First-principles data

We ran DFT (PBEsol) on monoclinic (P21/c) ZrO2 with Ga on 3.12% of the cation sites and Nb on 3.12% of the cation sites (stress-free, one quasi-random Zr30GaNbO64 cell) (remark: not checked against measurements) and found that its energy relative to the polar Pca21 phase is -51.8 meV per formula unit.
We ran rev-vdW-DF2//r2SCAN+rVV10 on the etch step HCl(g) → Cl (on 1 Ir) + H (on 1 Ir) (HCl breaking its H-Cl bond) on uncovered Ir(111) surface (A = 1.02 nm² per surface cell) (remark: not checked against measurements) and found that its adsorption energy before reaction (negative if bound) is -0.22 eV and its reaction energy (from the separated reactants to the product) is -1.00 eV.
When S at the Σ27 (115)[1-10] symmetric tilt grain boundary in fcc Cu (one solute atom per 1.00 nm²) is calculated with r2SCAN meta-GGA (remark: only its sign was checked against measurements; the fracture surfaces are metastable), the Rice-Wang change in the work of separation per solute atom (negative if embrittling) (solute left where the cleavage finds it) is -1.62 eV and the change in the work of separation per area (solute left where the cleavage finds it) is -0.26 J/m².
We ran HSE06 on r2SCAN geometries on the Al primary knock-on atom (PKA) in aluminium nitride (P63mc) (wurtzite phase, primary knock-on atom with 4 N nearest neighbors, 192-atom simulation cell, T = 0 K, initial velocity along [-0.51 0.89 -0.38 -1], 42° from the vector to a nearest neighbor, aimed 0.5 Å wide of the N atom 4.3 Å ahead, one 51.4 eV recoil event) (remark: not checked against measurements) and found that its energy stored in the relaxed damage is 11.54 eV.